C12H10Cl2HgN2O4 [P-1], -4.5% biaxial strain in the (001) plane, other dimensions held | DFT-LDA | calculated electronic band gap 1.90 eV
Ta2Lu3Y3O14 [No. 5], sheared by +2.4% between the [010] and [001] axes | HSE06@PBE | calculated electronic band gap 5.51 eV